{"formula": "(V_O + H) complex near the interface of a Hf₀.₅Zr₀.₅O₂/SiO₂ stack on a Si(001) substrate", "case": "0.1 Å into the amorphous Hf0.5Zr0.5O2 from interface 2, the first interface of SiO2 with Hf0.5Zr0.5O2", "xc": "DFT (r2SCAN)", "remark": "one site in one model; the defect moves or rebonds away from this site; includes a wider rearrangement of the stack; a lower structure may be missing; not checked against measurements", "EB for H relative to H_i 4.8 Å into a-Hf₀.₅Zr₀.₅O₂ (EF at Si midgap, EB > 0 bound) [eV]": -0.29}